{"compound": "Si on C's site near the interface of Al2O3 on 4H-SiC(0001)", "system": "3.2 Å into the 4H-SiC from interface 2, the C face, (000-1), of 4H-SiC against Al2O3, at a site bonded to 4 Si", "method": "hybrid DFT (HSE06)", "remark": "one site in one model; shallow levels aren't counted", "stable charge with the Fermi level at the VBM of 4H-SiC [e]": 1, "stable charge with the Fermi level at the CBM of 4H-SiC [e]": -2}
{"compound": "S at an O vacancy near the interface of SiO2 with the polar faces of 4H-SiC", "system": "d = 0.7 Å into a-SiO2 from interface 2, 4H-SiC(000-1) C face / a-SiO2", "method": "hybrid DFT (HSE06)", "remark": "one site in one model; shallow levels aren't counted", "stable charge with the Fermi level at the VBM of 4H-SiC [e]": 1, "stable charge with the Fermi level at the CBM of 4H-SiC [e]": 0.00}